{"formula": "monoclinic Ag2CuIS3Te", "sg": "Cm", "xc": "rSCAN", "remark": "doubtful: it includes the strain energy of another functional's geometry", "ΔE_f [eV/atom]": -0.2}
{"formula": "monoclinic silica", "sg": "C2/c", "xc": "SevenNet-0 (machine-learned potential)", "ΔE_f [eV/atom]": -2.8, "experimental value": "SiO2 (low quartz (α-quartz), P3121): formation enthalpy -910.9 kJ/mol, or -3.147 eV/atom (298 K)"}
{"formula": "orthorhombic Ge2O6Sn", "sg": "C222", "xc": "GGA-PBEsol", "ΔE_f [eV/atom]": -1.5}
{"formula": "quartz-type germanium dioxide", "xc": "r²SCAN", "remark": "doubtful: it includes the strain energy of another functional's geometry", "ΔE_f [eV/atom]": -1.7, "experimental value": "formation enthalpy -132.58 kcal/mol (hexagonal, 298 K, fluorine bomb calorimetry)"}
{"formula": "Cd2SSe", "sg": "P4/mmm", "xc": "GGA-PBEsol", "ΔE_f [eV/atom]": -0.5}
{"formula": "BaAlGe", "sg": "P-6m2", "xc": "PET-MAD-S 1.6 (machine-learned potential)", "ΔE_f [eV/atom]": -0.6}
{"formula": "rhombohedral manganese nickel titanium oxide MnNiTi2O6", "sg": "R3", "xc": "GGA-PBEsol", "remark": "not the ground state", "ΔE_f [eV/atom]": -2.3}
{"formula": "tetragonal calcium titanium molybdenum oxide Ca2TiMoO6", "sg": "I4/m", "xc": "rSCAN", "remark": "doubtful: it includes the strain energy of another functional's geometry", "ΔE_f [eV/atom]": -3.0}